With PBE0-D3(BJ)/SMD//B3LYP-D4 with no outer waters and a literature proton hydration energy, we obtain for the loss of H⁺ from [In(C6H4O2)(H2O)4]⁺ to give [In(C6H4O2)(OH)(H2O)3] in water (ligand, in any protonation state: catecholate) (remark: the same calculation in ωB97M-V/SMD missed its lab check; the method's mean absolute error on like measurements is 4.1 log units) a pKa at 25 °C of 4.5.
Calculations on an O atom (bonded to 3 In and 1 Zn at 2.12 to 2.21 Å) in amorphous In-Ga-Zn oxide (In:Ga:Zn = 1:1:2) (defect-free, quenched sample 6) with r2SCAN with semicore states (remark: such values missed their lab check; a learned potential made the glass) yield a quadrupole coupling C_Q of ¹⁷O of 2.63 MHz.
With DD-RSH-CAM, we obtain for a C interstitial in wurtzite cadmium sulfide (#186) (remark: a lower state may be missing; a further charge may be stable; this method missed its lab check) a highest stable charge of 4 e and a lowest stable charge of 0.00 e.
Calculations on the S + Ba system (two neutral atoms in free space) (lowest electronic state found) with scalar-relativistic r2SCAN yield a highest occupied orbital energy (1.2 Å apart) of -1.68 eV, a highest occupied orbital energy (1.3 Å apart) of -2.54 eV, a highest occupied orbital energy (1.4 Å apart) of -2.64 eV, a highest occupied orbital energy (1.5 Å apart) of -2.57 eV, a highest occupied orbital energy (1.6 Å apart) of -2.58 eV and a highest occupied orbital energy (1.8 Å apart) of -2.86 eV.
With DFT (r2SCAN), we obtain for cubic rocksalt (B1) ZnO with 75% magnesium substitution on the cation sublattice (stress-free, one quasi-random Mg36Zn12O48 cell) (remark: the same calculation in r2SCAN+rVV10 missed its lab check) an energy relative to the wurtzite phase of -116.1 meV per formula unit.
Calculations on (Li, P)-codoped w-GaN with Li on 8.33% and P on 8.33% of cation sites (stress-free, one quasi-random Ga40Li4P4N48 cell) with hybrid DFT (HSE06) (remark: this method missed its lab check) yield a computed band gap (counting any defect levels) of 2.12 eV.
With r2SCAN+rVV10, we obtain for Sr-site-substituted SrTiO3 in the perovskite structure (1 Ba per 4 f.u.) ((001) film at -3% biaxial strain, space group Cmm2, pseudocubic axes a ≤ b) (remark: this method missed its lab check; for one orientation of the dopants; the cell is polar, so this may be a frozen ferroelectric's response; r2SCAN+rVV10 missed a lab check of how strain shifts anatase's soft mode; omits the quantum motion that keeps real SrTiO3 non-polar) a soft-mode frequency along a of 173 cm-1, a soft-mode frequency along b of 83 cm-1, a soft-mode frequency along c of 77 cm-1, a soft-mode share of the ionic permittivity along a of 0.14, a soft-mode share of the ionic permittivity along b of 0.22 and a soft-mode share of the ionic permittivity along c of 0.37.
With r2SCAN+rVV10, we obtain for the band of the symmetric C-H stretch of CH3 bonded to C (3 modes per cell) at the reacting site after the step O-H* + Hf(NEtMe)4 → O-Hf(NEtMe)3* + HNEtMe on Si(100)-(2×1), with one OH and one H on each dimer, and every OH on the same side of the row (1.2 nm² cell) (remark: the product may have lower forms) a mean length of the stretching bonds of 1.094 Å and a Cartesian force constant between the bond's two atoms (along the bond) of 29.7 eV/Å².
With ωB97M-V//ωB97X-D3(BJ), we obtain for gaseous CH3C(O)CHC(CH3)NH (remark: not checked against measurements) an adiabatic ionization energy (the cation is rearranged) of 7.53 eV.
Calculations on gaseous WSCl⁺ (cation of: chlorosulfidotungsten) with ωB97M-V//ωB97X-D3(BJ) yield a ground-state spin multiplicity of 3.
With r2SCAN ΔSCF on r2SCAN+rVV10 geometries, we obtain for a C atom (bonded to 2 H, O and C; one of 4 alike) of intact adsorbed Si(OEt)4 on bare Ir(111) surface (coverage 0.98 per nm²) (remark: not checked against measurements) a core-level C 1s binding-energy shift (relative to C bonded to 2 H, O and C in gaseous Si(OEt)4, after adding the adsorbate-free surface's work function) of -0.32 eV, an initial-state part of the C 1s shift (relative to C bonded to 2 H, O and C in gaseous Si(OEt)4, after adding the adsorbate-free surface's work function) of 1.83 eV and a final-state (screening) part of the C 1s shift (relative to C bonded to 2 H, O and C in gaseous Si(OEt)4, after adding the adsorbate-free surface's work function) of -2.15 eV.
With DFT (r2SCAN), we obtain for Tl-doped InAs (F-43m, 5.6×10²⁰ cm⁻³, 3.12% of In sites substituted) (periodic array of neutral dopants, at the undoped r2SCAN+rVV10 lattice, no spin-orbit coupling) (remark: not checked against measurements) a dopant scattering potential for electrons (rms matrix element times cell volume, between states 0.90 Å⁻¹ apart and 1.27 eV from the band edge) of 57 eV Å³.
Calculations on phosphorus at the symmetric [001] tilt boundary Σ13 (510) of bcc molybdenum (interstitial, 3.95 solute atoms per nm²) with PBEsol + Landauer transport (remark: the same calculation in r2SCAN missed its lab check on pure metals' clean boundaries; may not be converged) yield a specific resistance added to the clean boundary's of 0.308 fΩ m², a specific resistance of 0.868 fΩ m², a mean electron reflection probability of 52.5 % and a Landauer conductance per area of 0.6046 ×10¹⁵ S/m².
Calculations on Br hopping between interstitial positions in copper dialuminide (#140) (in the slowest direction, within the (001) plane) with PBEsol + harmonic transition-state theory on rescaled r2SCAN geometries and vibrations (remark: not checked against measurements; the small cell strains the interstitial, raising its energy; the small cell strains the saddle, raising its energy; the whole cell distorts at a saddle, so it may depend much on the cell's size; one saddle of the network is mostly a move of host atoms, with an assumed prefactor; one hop wasn't confirmed by a DFT saddle, so a barrier may be higher; most of the impurity would be trapped at vacancies, so a measured diffusivity would be lower) yield a log10 of the diffusivity in m²/s (100 °C) of -29.2, a log10 of the diffusivity in m²/s (400 °C) of -18.9, a log10 of the diffusivity in m²/s (800 °C) of -13.9, an activation energy of diffusion (Arrhenius slope at 400 °C) of 1.74 eV and a log10 of the diffusion prefactor D0 in m²/s (400 °C) of -5.8.
With optB88-vdW//rev-vdW-DF2, we obtain for SiCl-covered W(110) (1.14 nm² cell) (remark: a forced packing, past saturation) a mean formation energy per adsorbate (12.3 per nm², against SiH4(g), HCl(g) and H2(g)) of -1.42 eV and a mean formation energy per adsorbate (14.1 per nm², against SiH4(g), HCl(g) and H2(g)) of -0.62 eV.
With harmonic transition-state theory on rev-vdW-DF2, we obtain for the reaction CHNH2* → CHNH* + H* on Sc/Si-terminated ScSi(010) (axes c < a < b) (remark: this method missed its lab check on barriers) a log10 of the forward rate constant in s⁻¹ (200 °C) of 7.3, a log10 of the forward rate constant in s⁻¹ (300 °C) of 8.4, a log10 of the forward rate constant in s⁻¹ (400 °C) of 9.2 and a log10 of the backward rate constant in s⁻¹ (300 °C, per site at unit coverages) of 0.2.
Calculations on the Kr + Ba system (two neutral atoms in free space) (lowest electronic state found, spin-unrestricted) with scalar-relativistic PBE0 (remark: unlike r2SCAN's) yield a net number of unpaired spins (1.3 Å apart) of 2 and a net number of unpaired spins (1.6 Å apart) of 0.00.
With ωB97M-V//ωB97X-D3(BJ), we obtain for the gas-phase reaction of Pt(CH3)2(CO)2 with SiH4 giving the oxidative-addition product PtH(SiH3)(CH3)2(CO)2 a Eckart tunneling factor at the highest transition state (100 °C) of 1, a Eckart tunneling factor at the highest transition state (200 °C) of 1, a Eckart tunneling factor at the highest transition state (300 °C) of 1 and a Eckart tunneling factor at the highest transition state (400 °C) of 1.
With rev-vdW-DF2, we obtain for the band of the O-H stretch of hydrogen-bonded OH bonded to Si (the 3rd highest in wavenumber of 3 such; one mode per cell) at the reacting site before the step O-H* + HfCl4 → O-HfCl3* + HCl on amorphous SiO2 with 4.1 OH per nm² (1.5 nm² cell) (remark: one small patch, and a learned potential made the glass) a mean length of the stretching bonds of 0.985 Å.
With hybrid DFT (HSE06), we obtain for Be on Al's site next to a vacancy of Al in wurtzite AlN (P63mc) (net spin 0 μB at charge 0 and 1 μB at charge -1) (remark: the spin is unsure; may be a broken-symmetry spin state; such values missed their lab check) a relaxation energy (charge 0, from the geometry of charge -1) of 0.70 eV, a Huang Rhys factor (charge 0, from the geometry of charge -1) of 11, an effective phonon energy (charge 0, along the 0/-1 configuration coordinate) of 52 meV, a relaxation energy (charge -1, from the geometry of charge 0) of 0.54 eV, a Huang Rhys factor (charge -1, from the geometry of charge 0) of 8.7 and an effective phonon energy (charge -1, along the 0/-1 configuration coordinate) of 48 meV.
With HSE06 on r2SCAN+rVV10 geometries, we obtain for w-AlN:(Mg,O) with Mg substituting 4.17% of cations and O substituting 4.17% of anions (stress-free, one quasi-random Al46Mg2N46O2 cell) (remark: this method missed its lab check) a computed band gap (counting any defect levels) of 5.32 eV.
With BEEF-vdW on rev-vdW-DF2 geometries, we obtain for an ordered monolayer of the amine C12H27N (R-NH2 → RNH2*, R = dodecyl) on bare monoclinic HfO2(001) (remark: not checked against measurements; a small difference, which magnifies errors; at one density or more, includes a rearrangement of the surface) a reaction energy per added molecule (on going from 2.53 to 3.79 per nm², negative if favourable) of -1.7 eV.
With rev-vdW-DF2//r2SCAN+rVV10, we obtain for adsorption structure of HCl on bare, non-hydroxylated m-ZrO2(001) (coverage 0.93 per nm², reacted: split into Cl (on Zr) and H (on O), 1 Cl-H bond opened) (remark: not checked against measurements; the surface is metastable, as it has a lower form) a reactive adsorption energy from the gas (negative if exothermic) of -2.57 eV.
Calculations on the reaction Ru(acac)2(CO)2 → Ru(acac)(CO)2* + acac* (Ru(acac)2(CO)2 = bis(acetylacetonato)dicarbonylruthenium) on Cu2O(100) surface bearing 5.6 bridging OH groups per nm², representing the native oxide of copper (1.43 nm² cell, gas at 10 Pa) with transition-state theory on HSE06-D3(BJ)//r2SCAN+rVV10 (remark: r2SCAN+rVV10 missed its lab check on sticking probabilities; a lower path may exist; the product can fall back, so it assumes a further step that takes 1 s; with estimated vibrations) yield a log10 of the net rate per site in s⁻¹, ignoring competing reactions (150 °C) of -16.1, a log10 of the net rate per site in s⁻¹, ignoring competing reactions (250 °C) of -16.2, a log10 of the net rate per site in s⁻¹, ignoring competing reactions (350 °C) of -16.3 and a log10 of the net rate per site in s⁻¹, ignoring competing reactions (450 °C) of -16.3.
With HSE06 (relaxed in HSE06), we obtain for the N dopant at the O site of amorphous In-Ga-O with cation ratio In:Ga = 1:1 (at an O site originally bonded to Ga at 1.88 Å, Ga at 1.90 Å, In at 2.18 Å) (remark: a learned potential made the glass; not checked against measurements, and a related check on crystals missed; one site in one model; may include the glass's own relaxation) an effective correlation energy U of -0.83 eV.
With a collision-limit estimate on ωB97M(2)//PBE0-D3(BJ), we obtain for the gas-phase reaction In(allyl) → In + allyl (remark: not checked against measurements; spin-orbit coupling is treated only roughly) a log10 of an upper bound on the high-pressure rate constant in s⁻¹ (200 °C) of -4.9, a log10 of an upper bound on the high-pressure rate constant in s⁻¹ (300 °C) of -1.3 and a log10 of an upper bound on the high-pressure rate constant in s⁻¹ (400 °C) of 1.2.
Calculations on an ordered monolayer of the phosphonic acid C8H19O3P (R-PO(OH)2 → RPO3* + H2, R = octyl) on clean copper (100) surface (5.26 molecules per nm², 2 per cell) with rev-vdW-DF2 (remark: this kind of calculation missed its lab check; such tilts were far too large) yield a mean tilt of the tails from the surface normal of 30 degrees.
Calculations on the gas-phase ion-pair formation e⁻ + GaMe2(OSiMe3) → GaMe(OSiMe3)⁺ + CH3⁻ + e⁻ with B2GP-PLYP-D3(BJ)//ωB97X-D3(BJ) (remark: not checked against measurements) yield a thermochemical threshold energy at 0 K of 9.43 eV.
With harmonic transition-state theory on optB88-vdW//rev-vdW-DF2, we obtain for the surface step SiH3OH(ads) → SiH3(ads) + OH(ads) on CsCl-structured RuSi(110) with mixed Ru/Si termination (remark: the same calculation in rev-vdW-DF2 missed its lab check on barriers; it probably has a faster way to split) a log10 of the forward rate constant in s⁻¹ (200 °C) of 3.7, a log10 of the forward rate constant in s⁻¹ (300 °C) of 5.3, a log10 of the forward rate constant in s⁻¹ (400 °C) of 6.3, a log10 of the backward rate constant in s⁻¹ (300 °C, per site at unit coverages) of 9.0 and a log10 of the reaction probability per collision from the gas (300 °C) of 0.0.
With RPBE//r2SCAN+rVV10, we obtain for the reaction H2(g) → H* + H* (dissociative adsorption) at two atoms of one trimer (bare As and bare As) on (2×2) reconstruction of clean GaAs(111)B (1.66 nm² cell) (remark: r2SCAN+rVV10 missed its lab check on barriers) an activation barrier (from the adsorbed state) of 2.08 eV, a transition-state energy (relative to the separated reactants) of 2.08 eV and a reverse barrier of 1.63 eV.
Calculations on a ferroelectric Pca2_1 HfO2(001) film sandwiched between Ag(111) electrodes under short-circuit conditions (8 cation planes thick, fcc Ag strained to fit the film, abrupt single-domain model, polarization counted from cubic fluorite, planes counted from the interface that the polarization points away from) with r2SCAN+rVV10 (remark: not checked against measurements) yield an out-of-plane polar cation-anion offset in cation plane 2 of 0.28 Å, an out-of-plane polar cation-anion offset in cation plane 3 of 0.29 Å, an out-of-plane polar cation-anion offset in cation plane 4 of 0.29 Å, an out-of-plane polar cation-anion offset in cation plane 5 of 0.29 Å, an out-of-plane polar cation-anion offset in cation plane 6 of 0.30 Å and an out-of-plane polar cation-anion offset in cation plane 7 of 0.33 Å.
With DFT-LDA, we obtain for polar orthorhombic (Pca21) HfO2 with Sr on 3.12% of the cation sites and compensating vacancies on 1.56% of the O sites ((111) film at +3% biaxial strain, one quasi-random Hf31SrO63 cell, single domain, axis 1 the long one and 3 along the polarization as counted from fluorite) (remark: not checked against measurements; functionals disagree widely) a piezoelectric constant e33 of -1.36 C/m².